Relaxed structures from a DFT study of P on Mg's site in MgZnSe2 (P-4m2)

They can include metastable forms and reference structures, such as a clean host or a free molecule. Learned potentials proposed many of the starting structures, and made any amorphous part.

A periodic cell (Mg11PSe24Zn12, charge +3), relaxed in r2SCAN+rVV10:
48
Lattice="-4.0806 -8.1612 -5.8158 4.0806 -8.1612 5.8158 -8.1612 4.0806 5.8158" pbc="T T T"
Zn -6.307 -6.187 -2.844
Se -2.103 -4.175 -1.574
Se -6.163 -4.124 -1.574
Se -2.087 -12.155 -1.53
Se -6.1 -8.185 -1.526
Se -2.041 -8.162 -1.475
Mg -4.135 -12.171 0.007
Mg -8.143 -4.109 0.046
Mg -4.139 -4.15 -0.016
Mg -4.091 -8.191 0.063
Se 0.002 -1.818 1.346
Se -0.022 -14.519 1.363
Se -8.105 -6.152 1.507
Se -4.06 -6.14 1.538
Se -4.12 -2.071 1.463
Se -8.127 -2.03 1.465
Se -4.107 -10.218 1.622
Se 0.002 -10.225 1.575
Se 0.045 -6.093 1.559
Zn -6.17 -10.007 2.876
Zn -6.072 -6.088 2.919
Zn -2.028 -6.113 2.89
Zn -10.026 -2.141 2.925
Zn -6.124 -2.082 2.892
Zn -2.212 -1.992 2.913
Zn -2.039 -10.19 2.953
Zn -10.007 -6.031 2.955
Se -2.001 -4.031 4.202
Se -6.094 -8.109 4.334
Se -1.929 -8.136 4.277
Se -6.126 -4.072 4.288
Se -6.118 -0.051 4.295
Se -6.366 -12.243 4.442
Se 2.258 -8.165 4.446
Mg -4.049 -4.059 5.735
Mg -8.192 -0.057 5.724
P 4.073 -8.168 5.808
Mg -8.169 -8.113 5.752
Mg -3.994 -8.141 5.772
Mg -4.073 -0.025 5.807
Mg -0.008 -8.125 5.92
Mg -8.118 -4.082 5.856
Se -4.09 -6.09 7.299
Se -4.068 -2.063 7.34
Se -0.096 -6.049 7.371
Zn -6.08 -6.302 8.637
Zn -2.146 -6.286 8.691
Zn -6.064 -1.858 8.666

A periodic cell (Mg11PSe24Zn12, charge +1), relaxed in r2SCAN+rVV10 with forces of up to 0.13 eV/Å left:
48
Lattice="-4.0806 -8.1612 -5.8158 4.0806 -8.1612 5.8158 -8.1612 4.0806 5.8158" pbc="T T T"
Zn -6.169 -6.103 -2.865
Zn -2.029 -6.114 -2.884
Se -2.045 -12.203 -1.521
Se -6.108 -8.15 -1.52
Se -2.045 -8.148 -1.508
Se -6.17 -4.061 -1.504
Se -2.064 -4.078 -1.5
Mg -4.089 -12.217 0.004
Mg -8.155 -8.16 -0.008
Mg -4.08 -8.171 0.028
Mg -8.201 -4.075 0.038
Mg -4.119 -4.092 0.01
Se -8.154 -6.129 1.521
Se -4.073 -6.123 1.533
Se -8.18 -2.025 1.527
Se -4.101 -2.039 1.512
Se -0.01 -1.998 1.483
Se -0.026 -14.227 1.552
Se -4.08 -10.208 1.564
Se 0.01 -10.171 1.566
Se 0.032 -6.104 1.553
Zn -2.036 -10.18 2.939
Zn -6.139 -10.147 2.901
Zn -10.16 -6.08 2.916
Zn -6.109 -6.119 2.911
Zn -2.032 -6.102 2.905
Zn -6.136 -2.058 2.905
Zn -2.094 -2.003 2.904
Se -6.192 -12.258 4.288
Se -6.114 -8.15 4.309
Se 2.126 -8.161 4.309
Se -1.991 -8.133 4.3
Se -6.127 -4.084 4.29
Se -2.02 -4.048 4.264
Se -6.118 -0.018 4.292
P -8.149 -12.215 5.819
Mg -4.051 -8.164 5.8
Mg -8.16 -8.101 5.811
Mg 0.027 -8.145 5.85
Mg -8.15 -4.062 5.83
Mg -4.069 -4.074 5.78
Mg -8.16 -0.018 5.791
Se -4.078 -6.114 7.313
Se -4.067 -2.045 7.324
Se -0.012 -6.095 7.351
Zn -6.086 -6.174 8.704
Zn -2.065 -6.192 8.693
Zn -6.071 -1.972 8.714

A periodic cell (Mg11PSe24Zn12, charge -1), relaxed in r2SCAN+rVV10 with forces of up to 0.13 eV/Å left:
48
Lattice="-4.0806 -8.1612 -5.8158 4.0806 -8.1612 5.8158 -8.1612 4.0806 5.8158" pbc="T T T"
Se -4.047 -6.052 -3.987
Zn -6.244 -6.029 -2.815
Zn -1.941 -6.025 -2.748
Se -1.999 -12.342 -1.503
Se -6.145 -8.136 -1.516
Se -1.981 -8.144 -1.468
Se -6.357 -4.042 -1.391
Se -2.067 -3.961 -1.438
Mg -4.071 -8.142 -0.029
Mg -4.201 -4.065 -0.032
Mg 0.032 -8.166 0.067
Mg -8.74 -4.068 0.191
P -11.508 -3.969 0.522
Se -4.073 -10.2 1.447
Se -0.053 -10.284 1.491
Se -4.101 -6.11 1.508
Se -0.004 -6.026 1.46
Se -4.1 -2.014 1.496
Se -8.159 -6.151 1.56
Se -8.165 -1.998 1.567
Se 0.107 -1.934 1.668
Zn -6.165 -10.246 2.759
Zn -2.03 -6.111 2.847
Zn -2.08 -10.275 2.92
Zn 1.997 -10.144 2.861
Zn -6.118 -6.157 2.923
Zn 2.014 -6.223 2.883
Zn -6.116 -2.044 2.91
Zn -2.085 -1.979 2.877
Zn -10.099 -6.166 3.048
Se -6.097 -12.34 3.932
Se -6.135 -8.254 4.24
Se -2.021 -8.164 4.215
Se 2.142 -8.194 4.211
Se -2.02 -4.06 4.227
Se -6.146 0.03 4.244
Se -6.128 -4.099 4.282
Mg 0.11 -8.207 5.645
Mg -4.066 -8.23 5.724
Mg -8.133 -8.298 5.838
Mg -4.059 -4.102 5.764
Mg 0.012 -4.105 5.78
Mg -4.122 0.031 5.785
Mg -8.152 0.17 5.811
Se -4.143 -6.189 7.205
Se 0.043 -6.197 7.221
Se -4.137 -2.036 7.232
Zn -2.054 -6.218 8.492

A periodic cell (Mg11PSe24Zn12, atomic moments summing to 0.5 μB), relaxed in r2SCAN+rVV10:
48
Lattice="-4.0806 -8.1612 -5.8158 4.0806 -8.1612 5.8158 -8.1612 4.0806 5.8158" pbc="T T T"
Zn -6.267 -6.114 -2.879
Zn -2.009 -6.078 -2.844
Se -2.034 -12.281 -1.524
Se -6.161 -8.151 -1.52
Se -2.029 -8.145 -1.498
Se -6.198 -4.074 -1.521
Se -2.07 -4.03 -1.507
Mg -4.096 -8.156 -0.013
Mg 0.009 -8.16 0.034
Mg -8.293 -4.09 0.005
Mg -4.134 -4.084 -0.018
P -11.34 -4.057 0.615
Se -4.098 -10.205 1.491
Se -0.009 -10.234 1.526
Se -8.176 -6.137 1.522
Se -4.098 -6.12 1.509
Se 0.01 -6.075 1.508
Se -8.197 -2.031 1.506
Se -4.137 -2.019 1.478
Se -0.036 -14.278 1.633
Se 0.003 -1.989 1.593
Zn -6.172 -10.193 2.815
Zn -2.062 -10.205 2.885
Zn 2.026 -10.098 2.948
Zn -6.131 -6.135 2.894
Zn -2.038 -6.12 2.861
Zn -6.159 -2.054 2.881
Zn -2.168 -1.998 2.903
Zn 2.029 -6.227 2.951
Zn -10.146 -6.133 2.984
Se -6.125 -12.288 4.119
Se -2.019 -8.156 4.247
Se -2.042 -4.061 4.231
Se -6.15 0.003 4.247
Se -6.13 -8.198 4.254
Se -6.145 -4.09 4.265
Se 2.218 -8.165 4.365
Mg 0.094 -8.17 5.696
Mg -8.153 -8.193 5.797
Mg -4.069 -8.181 5.758
Mg -4.083 -4.09 5.766
Mg -0.011 -4.076 5.779
Mg -8.172 0.049 5.782
Mg -4.133 -0.005 5.804
Se -4.146 -6.144 7.265
Se -0.038 -6.145 7.265
Se -4.132 -2.054 7.289
Zn -2.105 -6.19 8.592

A periodic cell (Mg11PSe24Zn12, charge +2, atomic moments summing to 0.7 μB), relaxed in r2SCAN+rVV10:
48
Lattice="-4.0806 -8.1612 -5.8158 4.0806 -8.1612 5.8158 -8.1612 4.0806 5.8158" pbc="T T T"
Zn -6.205 -6.144 -2.874
Se -2.067 -12.169 -1.526
Se -6.104 -8.159 -1.518
Se -2.051 -8.152 -1.489
Se -6.158 -4.091 -1.542
Se -2.084 -4.121 -1.533
Mg -4.109 -12.191 0.008
Mg -4.127 -4.11 0.002
Mg -4.09 -8.18 0.055
Mg -8.154 -4.085 0.051
Se -0.01 -1.91 1.423
Se -0.022 -14.348 1.467
Se -8.134 -6.137 1.516
Se -4.068 -6.125 1.538
Se -8.158 -2.022 1.506
Se -4.116 -2.048 1.495
Se -4.097 -10.214 1.601
Se 0.02 -10.186 1.58
Se 0.043 -6.099 1.566
Zn -2.034 -10.18 2.943
Zn -6.158 -10.095 2.908
Zn -6.098 -6.106 2.916
Zn -2.032 -6.101 2.902
Zn -10.112 -6.048 2.917
Zn -10.139 -2.083 2.92
Zn -6.135 -2.064 2.91
Zn -2.142 -1.985 2.903
Se -2.006 -4.03 4.233
Se -6.103 -8.128 4.326
Se -1.966 -8.13 4.295
Se -6.13 -4.079 4.293
Se -6.119 -0.028 4.302
Se -6.257 -12.243 4.37
Se 2.171 -8.155 4.373
P -8.16 -12.228 5.811
Mg -8.163 -8.088 5.783
Mg -4.028 -8.148 5.796
Mg -8.139 -4.066 5.844
Mg -4.059 -4.061 5.753
Mg -8.177 -0.041 5.765
Mg -4.074 -0.008 5.811
Mg -0.003 -8.124 5.899
Se -4.076 -6.092 7.308
Se -4.064 -2.053 7.331
Se -0.054 -6.06 7.373
Zn -6.066 -6.211 8.695
Zn -2.105 -6.217 8.713
Zn -6.058 -1.925 8.706

A periodic cell (Mg11PSe24Zn12, atomic moments summing to 0.5 μB), relaxed in r2SCAN+rVV10:
48
Lattice="-4.0806 -8.1612 -5.8158 4.0806 -8.1612 5.8158 -8.1612 4.0806 5.8158" pbc="T T T"
Zn -1.998 -10.194 -2.832
Zn -6.261 -6.089 -2.845
Zn -2.003 -6.081 -2.837
Se -2.024 -12.264 -1.519
Se -6.166 -8.134 -1.493
Se -2.027 -8.135 -1.492
Se -6.16 -4.044 -1.505
Se -2.054 -4.031 -1.491
Mg -4.092 -8.13 -0.006
Mg 0.009 -8.147 0.046
Mg -8.257 -4.067 -0.027
Mg -4.112 -4.072 0.01
Mg -0.005 -4.015 0.001
P -11.745 -4.044 0.437
Se -4.056 -10.184 1.478
Se 0.018 -10.226 1.528
Se -8.194 -6.097 1.522
Se -4.101 -6.107 1.534
Se 0.015 -6.071 1.531
Se -8.202 -2.03 1.511
Se -4.133 -2.015 1.513
Se -0.046 -14.239 1.685
Se -0.037 -2.01 1.662
Zn -6.126 -10.187 2.808
Zn -2.035 -10.192 2.887
Zn 2.057 -6.181 2.941
Zn -6.15 -6.109 2.909
Zn -2.039 -6.109 2.887
Zn -6.168 -2.03 2.905
Zn -2.177 -2.007 2.963
Se -6.052 -12.262 4.081
Se -6.129 -8.183 4.251
Se -2.009 -8.153 4.26
Se 2.19 -8.164 4.332
Se -6.148 -4.069 4.283
Se -2.051 -4.073 4.28
Se -6.155 0.03 4.263
Mg 0.09 -8.183 5.726
Mg -8.147 -8.191 5.806
Mg -4.071 -8.177 5.759
Mg -4.097 -4.084 5.795
Mg 0.002 -4.073 5.795
Mg -4.141 0.021 5.822
Se 0.003 -6.15 7.262
Se -4.114 -6.147 7.277
Se -4.109 -2.033 7.296
Zn -2.056 -6.157 8.598
Zn -6.101 -6.058 8.747

A periodic cell (Mg23PSe48Zn24, charge +3), relaxed in r2SCAN+rVV10:
96
Lattice="0 8.1612 11.6317 8.1612 -12.2419 0 8.1612 12.2419 0" pbc="T T T"
Mg 8.148 -4.108 0.011
Mg 8.155 0.011 0.003
Mg 4.108 4.119 -0.001
Mg 8.153 4.129 0.028
Mg 12.203 4.119 0.002
Mg 4.1 0.003 0.07
Mg 12.214 0.008 0.079
Se 8.158 -10.451 1.38
Se 8.159 10.451 1.377
Se 8.155 -6.188 1.515
Se 4.126 -2.054 1.508
Se 12.185 -2.055 1.507
Se 8.157 -2.046 1.511
Se 4.128 2.065 1.505
Se 8.154 2.063 1.524
Se 12.184 2.068 1.513
Se 4.079 6.132 1.532
Se 12.232 6.132 1.533
Se 8.154 6.21 1.529
Zn 6.112 -6.118 2.88
Zn 10.199 -6.12 2.88
Zn 6.164 -2.035 2.928
Zn 10.149 -2.036 2.928
Zn 6.157 2.063 2.941
Zn 10.15 2.067 2.941
Zn 6.111 6.133 2.903
Zn 10.198 6.132 2.899
Zn 2.236 1.988 2.978
Zn 14.069 1.989 2.993
Zn 5.927 10.256 2.967
Zn 10.401 10.252 2.99
Se 2.01 4.051 4.237
Se 14.291 4.055 4.243
Se 6.109 -4.093 4.274
Se 10.198 -4.094 4.274
Se 2.038 0 4.34
Se 6.105 0.004 4.289
Se 10.205 0.004 4.288
Se 14.273 -0.007 4.339
Se 6.102 4.114 4.3
Se 10.197 4.117 4.3
Se 6.136 8.21 4.258
Se 10.172 8.203 4.263
Mg 8.153 -4.075 5.764
Mg 8.155 0.03 5.785
Mg 4.05 4.097 5.808
Mg 8.149 4.102 5.819
Mg 12.246 4.099 5.809
Mg 4.069 8.174 5.794
Mg 8.152 8.188 5.827
Mg 12.237 8.176 5.795
Mg 8.153 16.282 5.782
Mg 4.114 -0.013 5.869
Mg 12.194 -0.017 5.868
Mg 8.155 12.24 5.878
Se 8.15 -6.121 7.294
Se 8.159 -2.044 7.315
Se 8.152 2.045 7.325
Se 4.069 2.057 7.332
Se 12.232 2.056 7.328
Se 8.155 6.146 7.339
Se 4.047 6.156 7.365
Se 12.251 6.157 7.364
Se 4.053 10.162 7.4
Se 8.16 10.199 7.373
Se 12.263 10.166 7.401
Se 8.152 14.298 7.352
Zn 1.988 5.94 8.643
Zn 14.308 5.921 8.629
Zn 6.164 -1.837 8.663
Zn 10.153 -1.839 8.662
Zn 6.117 2.101 8.688
Zn 10.185 2.102 8.688
Zn 6.126 6.122 8.727
Zn 10.178 6.126 8.739
Zn 6.099 14.243 8.7
Zn 10.2 14.246 8.704
Zn 6.129 10.208 8.759
Zn 10.19 10.21 8.761
Se 6.09 0.065 10.121
Se 10.219 0.065 10.12
Se 2.053 4.045 10.118
Se 14.246 4.04 10.117
Se 6.126 4.094 10.101
Se 10.174 4.093 10.103
Se 6.077 8.159 10.116
Se 10.239 8.164 10.122
Se 6.132 12.248 10.113
Se 10.179 12.25 10.117
Se 1.8 8.161 10.263
Se 14.506 8.163 10.259
Mg 8.149 16.325 11.55
Mg 8.155 0.003 11.554
Mg 4.106 4.06 11.625
Mg 12.192 4.06 11.624
P 16.308 8.163 11.625

A periodic cell (Mg23PSe48Zn24, charge +1), relaxed in r2SCAN+rVV10:
96
Lattice="0 8.1612 11.6317 8.1612 -12.2419 0 8.1612 12.2419 0" pbc="T T T"
Mg 4.09 -4.089 0
Mg 8.156 -4.075 0.004
Mg 4.071 0.005 0.024
Mg 8.157 0.011 0.003
Mg 12.242 0.007 0.028
Mg 4.083 4.089 0.003
Mg 8.157 4.093 0.008
Mg 12.23 4.093 0.003
Se 8.159 -6.119 1.531
Se 4.08 -2.042 1.518
Se 8.159 -2.033 1.523
Se 12.235 -2.042 1.516
Se 4.073 2.047 1.525
Se 8.157 2.052 1.53
Se 12.235 2.05 1.526
Se 4.079 6.123 1.529
Se 8.161 6.146 1.528
Se 12.24 6.124 1.532
Se 8.159 10.231 1.505
Se 8.154 -10.171 1.573
Zn 6.118 -6.115 2.907
Zn 10.202 -6.114 2.903
Zn 6.127 -2.035 2.908
Zn 10.19 -2.033 2.91
Zn 2.079 2.043 2.941
Zn 6.121 2.044 2.911
Zn 10.189 2.048 2.918
Zn 14.228 2.045 2.942
Zn 6.118 6.124 2.905
Zn 10.201 6.124 2.908
Zn 6.066 10.224 2.922
Zn 10.25 10.224 2.928
Se 6.111 -4.075 4.286
Se 10.206 -4.075 4.285
Se 2.032 0.002 4.304
Se 6.106 0.001 4.288
Se 10.204 0.003 4.29
Se 14.277 0 4.3
Se 2.04 4.089 4.29
Se 6.115 4.089 4.287
Se 10.197 4.093 4.294
Se 14.27 4.089 4.293
Se 6.128 8.179 4.277
Se 10.188 8.178 4.279
Mg 8.158 -4.079 5.793
Mg 4.083 -0.004 5.831
Mg 8.154 0.02 5.799
Mg 12.227 -0.003 5.83
Mg 4.081 4.083 5.818
Mg 8.153 4.091 5.818
Mg 12.23 4.089 5.827
Mg 4.08 8.168 5.81
Mg 8.156 8.17 5.822
Mg 12.236 8.171 5.811
Mg 8.152 12.235 5.834
Mg 8.155 16.305 5.803
Se 8.16 -6.123 7.323
Se 8.16 -2.038 7.324
Se 4.077 2.041 7.342
Se 8.159 2.043 7.339
Se 12.239 2.043 7.344
Se 8.16 6.13 7.348
Se 8.158 14.283 7.343
Se 4.074 6.13 7.35
Se 12.246 6.141 7.356
Se 4.073 10.192 7.364
Se 8.16 10.199 7.358
Se 12.248 10.192 7.366
Zn 6.145 -1.975 8.698
Zn 10.178 -1.98 8.698
Zn 10.197 2.048 8.715
Zn 6.12 2.051 8.712
Zn 2.025 6.043 8.687
Zn 14.298 6.047 8.69
Zn 6.122 6.122 8.732
Zn 10.196 6.122 8.735
Zn 6.123 10.202 8.743
Zn 10.198 10.202 8.742
Zn 6.116 14.266 8.716
Zn 10.2 14.265 8.714
Se 6.115 0.01 10.113
Se 10.199 0.006 10.114
Se 2.047 4.066 10.107
Se 6.121 4.08 10.103
Se 10.192 4.079 10.104
Se 14.27 4.068 10.108
Se 1.984 8.145 10.092
Se 14.337 8.145 10.099
Se 6.098 8.16 10.118
Se 10.219 8.161 10.119
Se 6.12 12.244 10.111
Se 10.196 12.244 10.11
P 8.155 -4.066 11.622
Mg 8.157 0.026 11.622
Mg 12.223 4.072 11.629
Mg 8.158 16.307 11.597

A periodic cell (Mg23PSe48Zn24, charge -1), relaxed in r2SCAN+rVV10:
96
Lattice="0 8.1612 11.6317 8.1612 -12.2419 0 8.1612 12.2419 0" pbc="T T T"
Mg 8.149 -8.263 0.016
Mg 4.048 -4.078 0.004
Mg 8.142 -4.113 0.038
Mg 12.234 -4.076 0.003
Mg 4.046 4.078 0.005
Mg 8.139 4.129 0
Mg 3.518 -0.002 0.209
P 0.723 0.063 0.485
Se 8.151 -6.183 1.536
Se 8.152 -2.043 1.53
Se 12.233 -2.019 1.506
Se 12.22 2.013 1.502
Se 8.158 2.061 1.501
Se 4.061 6.127 1.53
Se 12.209 6.113 1.524
Se 8.155 6.206 1.491
Se 4.073 -2.088 1.585
Se 4.074 2.085 1.58
Se 8.248 10.25 1.66
Se 8.218 -10.154 1.762
Zn 6.093 -6.123 2.9
Zn 10.19 -6.121 2.931
Zn 6.125 -2.047 2.925
Zn 10.201 -2.029 2.894
Zn 10.187 2.041 2.89
Zn 14.213 2.033 2.929
Zn 6.137 2.056 2.89
Zn 6.12 6.146 2.886
Zn 10.171 6.117 2.913
Zn 6.085 10.241 2.897
Zn 10.27 10.157 3.043
Zn 2.122 2.08 3.058
Se 6.102 -4.097 4.297
Se 10.191 -4.068 4.288
Se 6.105 0.016 4.28
Se 10.193 0.009 4.283
Se 14.278 0.004 4.314
Se 6.152 4.101 4.27
Se 10.159 4.074 4.29
Se 14.225 4.081 4.296
Se 6.118 8.182 4.272
Se 2.056 -0.008 4.378
Se 2.063 4.143 4.393
Se 10.187 8.094 4.374
Mg 8.147 -4.09 5.817
Mg 8.141 0.025 5.797
Mg 12.23 0.019 5.817
Mg 16.272 4.039 5.797
Mg 4.146 4.052 5.827
Mg 12.19 4.068 5.825
Mg 4.076 8.16 5.807
Mg 4.104 -0.013 5.867
Mg 8.142 4.104 5.856
Mg 8.121 8.142 5.856
Mg 12.241 8.129 5.856
Mg 8.149 12.206 5.866
Se 8.06 -6.167 7.274
Se 8.085 -2.016 7.286
Se 4.123 6.092 7.292
Se 4.093 10.22 7.302
Se 4.094 2.033 7.377
Se 8.148 2.045 7.357
Se 12.216 2.039 7.365
Se 8.088 6.124 7.406
Se 12.174 6.087 7.35
Se 8.095 10.168 7.396
Se 12.201 10.178 7.354
Se 8.139 14.265 7.36
Zn 2 6.048 8.538
Zn 10.158 -2.047 8.604
Zn 10.155 6.122 8.746
Zn 14.21 6.195 8.748
Zn 10.164 10.162 8.736
Zn 10.188 14.275 8.738
Zn 6.078 -2.165 8.758
Zn 6.128 2.017 8.775
Zn 10.177 2.018 8.757
Zn 6.047 6.197 8.831
Zn 6.049 10.118 8.81
Zn 6.101 14.283 8.751
Se 2.073 8.103 9.773
Se 6.118 -0.05 10.114
Se 10.175 -0.053 10.095
Se 2.027 4.1 10.073
Se 6.107 4.077 10.138
Se 10.176 4.066 10.132
Se 14.264 4.096 10.105
Se 10.135 8.145 10.141
Se 14.338 8.129 10.128
Se 6.091 12.233 10.121
Se 10.183 12.228 10.106
Se 5.886 8.166 10.28
Mg 12.283 8.157 11.537
Mg 8.047 8.161 11.618
Mg 12.234 12.232 11.626
Mg 8.153 16.454 11.601

A periodic cell (Mg23PSe48Zn24, atomic moments summing to 0.6 μB), relaxed in r2SCAN+rVV10:
96
Lattice="0 8.1612 11.6317 8.1612 -12.2419 0 8.1612 12.2419 0" pbc="T T T"
Mg 8.149 -4.101 0.005
Mg 3.968 0.001 0.015
P 0.904 0.011 0.638
Se 8.153 -6.173 1.509
Se 4.067 -2.054 1.53
Se 8.148 -2.042 1.511
Se 12.211 -2.013 1.493
Se 12.204 2.021 1.493
Se 4.062 2.057 1.531
Se 8.147 2.062 1.505
Se 4.071 6.128 1.514
Se 12.224 6.118 1.514
Se 8.159 6.19 1.503
Se 8.144 -10.202 1.634
Se 8.161 10.236 1.61
Zn 6.106 -6.116 2.886
Zn 10.194 -6.111 2.891
Zn 6.117 -2.04 2.898
Zn 10.185 -2.023 2.89
Zn 10.18 2.049 2.89
Zn 14.16 2.027 2.934
Zn 6.117 2.051 2.889
Zn 6.115 6.137 2.885
Zn 10.193 6.121 2.901
Zn 6.006 10.244 2.932
Zn 2.084 2.072 2.987
Zn 10.256 10.183 2.988
Se 6.106 -4.084 4.274
Se 10.194 -4.071 4.267
Se 2.045 0.004 4.331
Se 6.1 0.01 4.269
Se 10.184 0.012 4.278
Se 14.262 0.009 4.319
Se 2.04 4.12 4.324
Se 6.122 4.096 4.27
Se 10.186 4.085 4.285
Se 14.255 4.079 4.273
Se 10.198 8.135 4.324
Se 6.119 8.183 4.269
Mg 8.153 -4.077 5.798
Mg 8.136 0.008 5.801
Mg 12.205 0.011 5.829
Mg 4.099 4.079 5.817
Mg 8.147 4.089 5.821
Mg 12.22 4.098 5.828
Mg 16.29 4.075 5.807
Mg 4.068 8.164 5.798
Mg 8.141 8.161 5.829
Mg 12.246 8.153 5.84
Mg 8.153 12.235 5.843
Mg 4.096 -0.015 5.85
Se 8.107 -6.125 7.307
Se 8.116 -2.032 7.311
Se 4.082 2.043 7.347
Se 8.152 2.042 7.34
Se 12.228 2.05 7.348
Se 4.089 6.122 7.324
Se 4.082 10.202 7.329
Se 8.149 14.287 7.343
Se 8.136 6.124 7.353
Se 12.239 6.123 7.362
Se 8.139 10.194 7.356
Se 12.246 10.186 7.362
Zn 10.162 -2.014 8.644
Zn 2.001 6.074 8.624
Zn 6.12 2.026 8.738
Zn 10.188 2.042 8.73
Zn 10.191 6.129 8.723
Zn 6.102 10.192 8.749
Zn 10.196 10.188 8.721
Zn 6.11 14.305 8.732
Zn 10.195 14.277 8.718
Zn 6.115 -2.158 8.794
Zn 6.101 6.134 8.751
Zn 14.27 6.241 8.793
Se 2.034 8.145 9.961
Se 6.107 -0.026 10.093
Se 10.195 -0.021 10.093
Se 2.036 4.093 10.084
Se 6.111 4.076 10.11
Se 10.185 4.081 10.109
Se 14.265 4.11 10.093
Se 6.067 8.164 10.143
Se 10.2 8.159 10.112
Se 10.189 12.241 10.099
Se 6.11 12.255 10.104
Se 14.472 8.161 10.227
Mg 12.331 8.165 11.536
Mg 8.145 -0.053 11.591
Mg 4.067 4.077 11.623
Mg 12.235 4.088 11.62
Mg 8.145 8.168 11.618
Mg 4.071 12.247 11.624
Mg 12.236 12.238 11.618
Mg 8.152 12.28 11.627
Mg 8.148 16.388 11.579

A periodic cell (Mg23PSe48Zn24, charge +2, atomic moments summing to 0.7 μB), relaxed in r2SCAN+rVV10:
96
Lattice="0 8.1612 11.6317 8.1612 -12.2419 0 8.1612 12.2419 0" pbc="T T T"
Mg 8.153 -4.09 0.005
Mg 8.155 0.012 0.009
Mg 4.093 4.103 0.005
Mg 8.155 4.113 0.025
Mg 12.219 4.104 0.006
Mg 4.088 0.008 0.051
Mg 12.223 0.009 0.054
Se 8.155 10.343 1.445
Se 8.154 -10.291 1.496
Se 8.158 -6.15 1.522
Se 4.107 -2.045 1.515
Se 8.156 -2.04 1.52
Se 12.202 -2.046 1.515
Se 4.105 2.057 1.523
Se 8.157 2.056 1.533
Se 12.209 2.059 1.525
Se 4.081 6.128 1.532
Se 12.237 6.129 1.532
Se 8.158 6.179 1.535
Zn 6.117 -6.12 2.893
Zn 10.201 -6.12 2.891
Zn 6.146 -2.036 2.925
Zn 10.164 -2.033 2.927
Zn 2.138 2.011 2.942
Zn 14.171 2.014 2.948
Zn 6.142 2.053 2.938
Zn 10.17 2.056 2.938
Zn 6.115 6.129 2.91
Zn 10.203 6.129 2.908
Zn 6 10.25 2.938
Zn 10.31 10.252 2.94
Se 6.112 -4.087 4.281
Se 10.201 -4.087 4.28
Se 2.037 0.006 4.325
Se 6.109 0.002 4.295
Se 10.202 0.004 4.296
Se 14.272 0.003 4.324
Se 2.023 4.066 4.261
Se 6.11 4.103 4.303
Se 10.199 4.104 4.303
Se 14.285 4.068 4.266
Se 6.133 8.201 4.266
Se 10.178 8.201 4.264
Mg 8.156 -4.078 5.779
Mg 8.155 0.02 5.797
Mg 4.061 4.093 5.816
Mg 8.154 4.096 5.824
Mg 12.245 4.094 5.819
Mg 4.077 8.174 5.802
Mg 8.155 8.181 5.827
Mg 12.233 8.176 5.801
Mg 8.155 16.301 5.797
Mg 4.098 -0.011 5.853
Mg 12.211 -0.012 5.853
Mg 8.154 12.242 5.858
Se 8.156 -6.116 7.313
Se 8.16 -2.044 7.318
Se 4.075 2.049 7.336
Se 8.156 2.041 7.33
Se 12.236 2.049 7.336
Se 8.157 6.138 7.348
Se 4.059 6.148 7.36
Se 12.252 6.151 7.362
Se 4.061 10.177 7.386
Se 8.158 10.203 7.371
Se 12.257 10.178 7.387
Se 8.156 14.295 7.351
Zn 6.158 -1.925 8.688
Zn 10.162 -1.929 8.689
Zn 6.12 2.068 8.698
Zn 10.191 2.068 8.698
Zn 2.006 6.01 8.678
Zn 14.305 6.007 8.677
Zn 6.122 6.12 8.734
Zn 10.19 6.119 8.74
Zn 6.109 14.257 8.711
Zn 10.202 14.259 8.713
Zn 6.124 10.207 8.757
Zn 10.193 10.208 8.758
Se 6.105 0.03 10.117
Se 10.209 0.029 10.115
Se 2.051 4.061 10.115
Se 6.124 4.081 10.103
Se 10.184 4.08 10.104
Se 14.257 4.059 10.114
Se 6.09 8.16 10.122
Se 10.224 8.161 10.123
Se 6.125 12.248 10.119
Se 10.187 12.249 10.12
Se 1.904 8.154 10.172
Se 14.41 8.152 10.174
P 8.154 -4.07 11.627
Mg 8.157 0.014 11.591
Mg 4.1 4.069 11.63
Mg 12.208 4.068 11.63
Mg 8.154 16.319 11.576

A periodic cell (Mg11PSe24Zn12, charge +1), relaxed in r2SCAN+rVV10:
48
Lattice="-4.0806 -8.1612 -5.8158 4.0806 -8.1612 5.8158 -8.1612 4.0806 5.8158" pbc="T T T"
Zn -2.179 -10.226 -2.99
Zn -6.258 -6.212 -2.856
Se -2.067 -12.216 -1.503
Se -6.132 -8.22 -1.526
Se -2.056 -8.215 -1.52
Se -2.092 -4.166 -1.529
Se -6.187 -4.132 -1.538
Mg -0.011 -8.164 0.004
Mg -4.096 -8.138 0.002
Mg -4.143 -4.094 0.016
Mg -8.198 -4.106 0.081
Mg -0.054 -4.013 0.084
Se -0.021 -1.884 1.401
Se -0.018 -14.424 1.453
Se -4.05 -10.183 1.543
Se -8.199 -6.153 1.549
Se -4.09 -6.126 1.547
Se -0.029 -6.124 1.531
Se -4.069 -2.059 1.544
Se -8.13 -2.022 1.505
Se 0.029 -10.194 1.584
Zn -6.1 -10.134 2.842
Zn -1.933 -2.086 2.83
Zn -2.03 -10.214 2.949
Zn -6.141 -6.12 2.894
Zn -2.052 -6.128 2.932
Zn 1.994 -6.048 2.871
Zn -10.081 -2.14 2.938
Zn -6.103 -2.061 2.922
Se -6.083 -8.154 4.301
Se -1.93 -8.17 4.318
Se -6.145 -4.094 4.289
Se -2.044 -4.081 4.281
Se -6.174 -0.044 4.34
Se -6.297 -12.2 4.37
Se 2.183 -8.117 4.388
P -8.177 -10.981 5.013
Mg -4.018 -8.155 5.782
Mg -8.153 -8.12 5.806
Mg -4.089 -4.053 5.775
Mg -0.033 -4.046 5.815
Mg -4.089 -0.001 5.813
Mg 0.031 -8.129 5.96
Se -4.096 -6.106 7.316
Se -4.098 -2.049 7.34
Se -0.104 -6.052 7.412
Zn -6.068 -6.279 8.697
Zn -2.16 -6.255 8.748
